Simulation summary

formula & space group & system & theory & electron binding energy with the Fermi level taken as zero [eV] \\
\hline
La₃N₆Ta₂ & I4/mmm & N 1s photoelectron line & HSE & 396.16 \\